Simulation summary

Crystal & Case & Theory & Remark & Result \\
\hline
sapphire (Al$_2$O$_3$) & Al vacancy adjacent to a Mg-on-Al substitution, charge -1, spin 1/2, about C1 symmetry, nucleus: O with 3 Al at 1.82 to 1.94 Å and 1 Mg at 1.94 Å, 2.69 Å from the atom with the most spin & r2SCAN on HSE06 geometries & the ground state is unsure & C$_Q$(¹⁷O) 2.15 MHz; Voronoi spin population of the atom 0.022 electrons \\
alpha-quartz SiO$_2$ & Cu interstitial defect adjacent to a N-on-O substitution, charge +1, spin 1/2, about C1 symmetry, nucleus: O with 2 Si at 1.64 to 1.67 Å and 1 Cu at 2.20 Å, 2.2 Å from the atom with the most spin & r2SCAN on HSE06 geometries & the sign means little, as η is near 1 & C$_Q$(¹⁷O) -4.50 MHz \\